Calculated properties

[DFT-HSE06] Sc6S5(110) [#12], thickness t = 5.2 Å: DOS near E_F (about ±0.2 eV) = 0.511 states/eV per atom